Simulation summary

| Crystal | Space group | System | Method | Remark | Surface energy [J/m²] |
|---|---|---|---|---|---|
| Ag₄Cu | No. 123 | (110) face, 6.1 Å slab | EAM (force field) | - | 0.97 |
| Ca2RhAl3 | P63/mmc | (10-10) surface, 4.8 Å film | HSE06 | doubtful: it includes the strain energy of another functional's geometry | 0.96 |
| aluminum orthoniobate | No. 15 | (110) face, 8.6 Å slab | vdW-DF3-opt2 | - | 1.67 |
| NiGeP3 | Cc | (010) surface, 10.6 Å film | HISS | doubtful: it includes the strain energy of another functional's geometry | 0.65 |
| Rb₄Hg₂O | No. 12 | (010) face, 8.5 Å slab | HSE06 | doubtful: it includes the strain energy of another functional's geometry | 0.12 |
| rock-salt PbTe | Fm-3m | (110) surface, 9.1 Å film | LDA | doubtful: it includes the strain energy of another functional's geometry | 0.39 |
| α-gadolinium(III) sulfide | - | (001) face, 22.6 Å slab | HSE06 | doubtful: it includes the strain energy of another functional's geometry | 1.13 |
| Co₂Pt₃Ni | No. 164 | (0001) face, 19.3 Å slab | PBEsol | - | 1.50 |
| Sc₃Pt₂Ag₃ | No. 189 | (10-10) face, 12.5 Å slab | HSEsol | doubtful: it includes the strain energy of another functional's geometry | 1.89 |
| BaAsF | C2/m | (010) surface, 6.7 Å film | r²SCAN | - | 0.29 |
| ScHfP2 | I41/amd | (110) surface, 7.4 Å film | LDA | doubtful: it includes the strain energy of another functional's geometry | 1.96 |
| RbCaBrI2 | P21/m | (010) surface, 4.6 Å film | MACE-MPA-0 (machine-learned potential) | - | 0.11 |
| Ti5Si | Cmmm | (100) surface, 5.9 Å film | HISS | doubtful: it includes the strain energy of another functional's geometry | 1.89 |
| V₂GaC | No. 160 | (11-20) face, 5.8 Å slab | MACE-MPA-0 (machine-learned potential) | - | 2.60 |
| In3Al2PAs4 | Imm2 | (100) surface, 6.2 Å film | PBEsol | - | 0.71 |
| Hg₃Zn₂Te₅ | No. 5 | (100) face, 20.0 Å slab | SevenNet-l3i5 (machine-learned potential) | - | 0.34 |